DFT results

crystal  symmetry  system  method  calculated energy gap [eV]  lab value
Al₃CuY₂  Cm, No. 8  -  HSE12s  0.00  -
Be₄Hg₂S₃Se₃  P3m1, No. 156  -  HISS+SOC  2.52  -
cesium hexafluorogermanate (Cs₂GeF₆)  Fm-3m, No. 225  -  GLLB-SC  11.09  -
TiAg₂MgSe₄  I-4, No. 82  shear strain of +2.25% between the [110] and [001] directions  HSE06  2.00  -
WRu2Ge  P4/mmm  -  HSE06  0.00  -
Zn₂CdS₂Se  Cmc2₁, No. 36  -  M06  3.17  -
LaYNb4Ru6  I4/mmm  -  PBEsol  0.00  -
Zn₂LaBaSi₂  P-3m1, No. 164  -  MS1  0.00  -
Ag2PtF6  R-3  +2.25% shear strain between [1-100] and [0001]  SG4  2.18  -
copper(I) tetracyanoborate (CuBC₄N₄)  P-43m, No. 215  (001)-plane biaxial strain: -1.6%  HISS  5.43  -
CuPdLa₂Ge₂  P-6m2, No. 187  -  WC  0.00  -
AlBNP  Pmc2₁, No. 26  -  GW (G0W0@r2SCAN)  1.77  -
CaGeTe2  C2/m  -  WC  1.53  -
PbGe  Pmma, No. 51  lattice parameters set to SnGe values  HSE06  0.00  -
Ge₅Si₃  Cm, No. 8  under biaxial strain of +2% in the (010) plane, other dimensions fixed  LDA  0.24  -
SnGe₃Si₆  I-4m2, No. 119  -3% [110] uniaxial strain, lateral dimensions fixed  PBE0  1.22  -
tantala (Ta₂O₅)  Pmmn, No. 59  -  HSE06  3.85  Ta2O5 (phase not stated): band gap 4.0 eV (approximate)
Mg₂Na₂AsSb  P4mm, No. 99  -  WC  0.73  -
Pb₂FeNaO₆  R3, No. 146  -  PBEsol+DMFT  0.81  -
ZnCdMgO₃  P3m1, No. 156  under biaxial strain of -1.5% in the (0001) plane, other dimensions fixed  TASK  1.77  -
PbZrO₄  I4₁md, No. 109  -  evGW0@r2SCAN  1.86  -
BaMgTe2  R3m  -  DD-RSH-CAM  2.34  -
CuZnIn  F-43m  on the lattice of PtZnIn  r2SCAN  0.00  -
IrKS₂  R3m, No. 160  +1.5% [0001] uniaxial strain  HSE06  2.29  -
Zr2N2Se  P63/mmc  -0.5% biaxial strain in the (0001) plane  HSE06  1.14  -
InSc₃N₄  Pm-3m, No. 221  under 1.5 GPa pressure  OFR2  0.56  -
MoSi2-type AlCr₂  -  (110)-plane biaxial strain: -0.8%  r2SCAN  0.00  -
wurtzite magnesium selenide  P6₃mc, No. 186  -  HSE06  3.65  MgSe (zinc blende, F-43m): band gap 4.05 eV (300 K)
Hf2TiRh  P4/mmm  on the lattice of Hf2ZrRh  r2SCAN-L  0.00  -
CsHI2  I4/mcm  -  HSE06  4.80  -
K6O2S  P-31m  at 6 GPa  LDA  1.83  -
krypton (Kr)  P6₃/mmc, No. 194  under 3 GPa pressure  HSE06+D3  8.94  Kr (solid) at ambient pressure: band gap 11.6 eV (direct)